Computed values

## a stack of HfO2 on Ge(001), interface 1, the upper (001) face of Ge against HfO2
HISS results
remark: one small model of the interface; the same calculation in HSE06 missed its lab check
VBO, Ge relative to a-HfO₂, Ev(Ge) − Ev(a-HfO₂): 2.20 eV
conduction-band discontinuity ΔEc, amorphous HfO₂ minus Ge: 3.22 eV